Calculated properties

* FeRuPt4 in #65: DFT (PBEsol) magnetic moment 0.6 μB per atom
* Mn2Fe2N in P4/mmm: DFT-LDA density of states within about 0.4 eV of the Fermi level 1.367 states/eV per atom, spin polarisation near the Fermi level -8.18 %, largest spin moment on one atom 2.883 μB
* SrCaSF2 in #107, 1/1 superlattice: DFT (PBEsol) calculated band gap 3.3 eV
* Cd3STe2 in #44, -3% (001) biaxial strain: DFT (PBEsol) lowest optical phonon at the zone centre (negative if imaginary) 33.33 cm⁻¹